DFT results

r2SCAN+rVV10 gives a Pca2_1 HfO₂ (101) slab in vacuum (4 cation layers) (P along c, 1 F⁻ adsorbed on the P+ surface and 1 F substituting for O on the P− surface per 36 Å²) (remark: not checked against measurements) a cation layer 1–2 spacing (numbering from the +P face) of 1.593 Å, a cation layer 2–3 spacing (numbering from the +P face) of 1.987 Å and a cation layer 3–4 spacing (numbering from the +P face) of 1.590 Å.
r2SCAN+rVV10 gives an m-ZrO₂ (100) slab in vacuum (P21/c, 6 cation layers) (under -3% biaxial strain, clean surfaces) (remark: not checked against measurements) a distance between cation planes 1 and 2, counting inward from the surface (average of top and bottom faces) of 2.301 Å, a distance between cation planes 2 and 3, counting inward from the surface (average of top and bottom faces) of 2.840 Å and a distance between cation planes 3 and 4, counting inward from the surface (average of top and bottom faces) of 2.331 Å.